{"formula": "SiH2I2* → SiHI2* + H* over Si-terminated NbSi2(10-12) in the presence of 7.8 CH3O per nm²", "case": "cell cross-section 1.53 nm^2", "xc": "harmonic transition-state theory on RPBE//rev-vdW-DF2", "remark": "the surface itself rearranges; includes a transfer of charge that depends on the cell, and is probably overstated; the barrier may be too high, as the path starts above the reactants' lowest state; the layer rearranges into a higher form than its reference, and a lower one may exist; the barrier may be too low, as DFT didn't follow the whole path", "log10(k_rev/s⁻¹) at 300 °C, per site at unit coverages": -0.5}